HSE06 run on Cu2 O4 Zn1 (R3m) finished: calculated lowest direct bandgap = 0.75 eV
r2SCAN run on Fe6 Ge6 Tb1 (Cmcm) finished: shortest Fe–Ge bond length = 2.48 Å, shortest Ge–Ge bond length = 2.51 Å, shortest Tb–Ge bond length = 2.83 Å
r²SCAN+rVV10 run on ordered La4Sb1.5P1.5 (C2) finished: plasma energy = 1.58 eV, r.m.s. Fermi speed = 1.85 ×10⁵ m/s, product of electrical resistivity ρ and carrier mean free path λ = 39.3 ×10⁻¹⁶ Ω m², minimum plasma frequency = 1.34 eV, maximum plasma energy ħω_p = 1.89 eV, resistivity scaling figure of merit ρλ for the best axis = 28.6 ×10⁻¹⁶ Ω m²
r2SCAN run on Mg3Ag2Al4 (C2/m) finished: product of resistivity and electron mean free path along the least favourable axis = 20.5 ×10⁻¹⁶ Ω m²
HSE06 run on Ho2 O6 Rb3 Tb1 (C2/m) (remark: 4f levels left out) finished: calculated lowest direct bandgap = 5.18 eV
r2SCAN run on Y2Ni2Ga (C2/c) finished: main component Vzz of the EFG tensor at Y = 5.67 ×10²¹ V/m², quadrupole asymmetry parameter for yttrium = 0.49, main component Vzz of the EFG tensor at Ni = 4.68 ×10²¹ V/m², quadrupole asymmetry parameter for nickel = 0.17, abs(CQ) for Ni = 18.3 MHz, highest-frequency Ni NQR line = 9.21 MHz
r2SCAN run on Mg5 Sr2 Zn4 (C2/m) finished: Im ε_inter at ħω = 0.5 eV = 92, Im ε_inter at ħω = 0.75 eV = 50, Im ε_inter at ħω = 1 eV = 32, Im ε_inter at ħω = 1.25 eV = 24, Im ε_inter at ħω = 1.5 eV = 21, Im ε_inter at ħω = 2 eV = 14
r2SCAN run on Co1 Ga1 Y2 (Amm2) finished: relative change in magnetic moment per unit volumetric strain, (dM/M)/(dV/V) = 1.23, B = 62.5 GPa
HSE06 run on ammonium pentazolate (NH4N5) (Pcca) finished: calculated lowest direct bandgap = 7.25 eV, calculated E_gap with SO coupling = 7.18 eV
r2SCAN run on Al2 Ge1 La8 (C2/m) finished: Fermi-level DOS projected onto La 5d orbitals (per eV per La atom) = 0.85, Fermi-level DOS projected onto La 4f orbitals (per eV per La atom) = 0.099, Fermi-level DOS projected onto Al 3p orbitals (per eV per Al atom) = 0.24, Fermi-level DOS projected onto Ge 4s orbitals (per eV per Ge atom) = 0.020, Fermi-level DOS projected onto Ge 4p orbitals (per eV per Ge atom) = 0.24
r2SCAN run on Ac1 Mg2 N4 V1 (Pmn2_1) finished: density of states effective mass for electrons = 8.7 m_0, effective density of states in the conduction band at room temperature = 6.4e+20 cm^-3, energy separation to the next conduction band = 0.00 eV, valence-band hole effective mass = 1.6 m_0, hole density-of-states effective mass = 2.8 m_0, effective density of states at the valence band edge at room temperature = 1.2e+20 cm^-3
r2SCAN run on B2 Os1 Yb1 (Pnma) finished: formation energy = -0.56 eV atom⁻¹
r2SCAN run on Ir1 Sc2 Zn1 (P4/mmm) finished: number of electrons in occupied 3d states per Sc atom = 2.0, centroid of the occupied Sc 3d PDOS (EF = 0) = -2.19 eV, number of electrons in occupied 5d states per Ir atom = 8.1, centroid of the occupied Ir 5d PDOS (EF = 0) = -2.82 eV, number of electrons in occupied 3d states per Zn atom = 9.9, centroid of the occupied Zn 3d PDOS (EF = 0) = -7.39 eV
r2SCAN run on Ba1 F5 Pd1 (P-1) finished: density of states effective mass for electrons = 8.7 m_0, effective density of states in the conduction band at room temperature = 6.4e+20 cm^-3, energy separation to the next conduction band = 0.02 eV, valence-band hole effective mass = 3.6 m_0, hole density-of-states effective mass = 7.8 m_0, effective density of states at the valence band edge at room temperature = 5.4e+20 cm^-3
r²SCAN shifted to the HSE06 gap+SOC run on Br6 Ca1 Pb2 (R-3m) finished: refractive index n (λ → ∞) = 2.12, ε_inf = 4.48, refractive index at 589 nm = 2.23, static electronic birefringence = 0.063, 589 nm birefringence = 0.080, V-number = 12
r2SCAN run on SrGa2S4 (Fddd) finished: r2SCAN Eg w/o SOC = 3.27 eV; vs experimental value: band gap = 4.4 eV (orthorhombic)